First-principles data

Calculations on an In atom (bonded to 5 O at 2.05 to 2.23 Å) in low-density a-InGaZnO4 (ρ = 5.24 g/cm³) (pristine, quenched model 8) with DFT (r2SCAN) (remark: such values missed their lab check, which had only other elements; a learned potential made the glass) yield a quadrupole coupling constant C_Q of ¹¹⁵In of 243 MHz and an EFG tensor asymmetry of 0.77.